Simulation summary

Crystal & System & Method & Remark & Fractional coverage based on van der Waals radii & Maximum gap diameter, d$_{max}$ [Å] & Mean height of the topmost atoms of the molecules above the surface [Å] \\
\hline
clean (110) surface of molybdenum & inhibitor layer of (dimethylamino)dimethyl(octyl)silane (bound by SiMe2(nOct)(NMe2) → SiC12H28N* + ½ H2), 1.54 nm² periodic slab, molecular surface concentration 0.7 nm⁻² & r²SCAN+rVV10 & - & 0.52 & 6.3 & 5.5 \\
amorphous Al$_{2}$O$_{3}$ film surface with an areal OH density of 7.2/nm² & inhibitor layer of CF3COOH (bound by CF3COOH + OH* → C2O2F3* + H2O), 1.11 nm² periodic slab, molecular surface concentration 0.9 nm⁻² & r²SCAN+rVV10 & one patch of a glass that a learned potential made; the slab has a lower form & 0.19 & 9.0 & 2.2 \\
methylated a-SiO$_{2}$ slab modeling SiOCH, bearing 2.8 Si-CH$_{3}$ groups and 1.4 OH groups per nm² & full inhibitor layer of (dimethylamino)trimethylsilane (bound by SiMe3(NMe2) + H* → SiC3H9* + C2H7N), 1.45 nm² periodic slab, molecular surface concentration 0.7 nm⁻² & r²SCAN+rVV10 & another form might fill its gaps; one patch of a glass that a learned potential made; the slab may have a lower form & 0.20 & 10.4 & 3.1 \\